First-principles data

CaGdPt2 [P4/mmm]; r²SCAN; average energy of a set of vacancies: 1.14 eV
HfNb4Si2Sb [C2/m]; r²SCAN; average energy of a set of vacancies: 1.81 eV
Nb2MnFeSi2 [P21/m]; r²SCAN; average energy of a set of vacancies: 2.44 eV
hafnium digermanide [Cmcm]; r²SCAN; average energy of a set of vacancies: 0.59 eV